| Formula | System | Method | Remark | Calculated gap of the thin slab with its surface states (before the step) [eV] | Highest occupied level of the slab (before the step, relative to vacuum) [eV] | Lowest unoccupied level of the slab (before the step, relative to vacuum) [eV] | Calculated gap of the thin slab with its surface states (at the transition state) [eV] | Calculated gap of the thin slab with its surface states (after the step, with any gaseous product gone) [eV] | Highest occupied level of the slab (after the step, with any gaseous product gone, relative to vacuum) [eV] |
|---|---|---|---|---|---|---|---|---|---|
| Si(110) slab with the remaining surface sites capped by H atoms | reaction Ga(CH3)2* + H* → GaCH3* + CH4(g) (elimination from an adsorbed fragment; the group's CH3 leaves with the other site's H) at two bonded surface atoms (Ge-Ga(CH3)2 and Ge-H), 1.25 nm² cell | HSE06-D3(BJ)//r²SCAN+rVV10 | its k-points omit Γ, so the gap may be too wide | 2.46 | -5.29 | -2.83 | 2.30 | 2.10 | -4.82 |